Calculated properties

compound  symmetry  theory  average volume per atom [Å3/atom]
Cd7HgSeTe7  Pmm2  Stillinger-Weber (force field)  33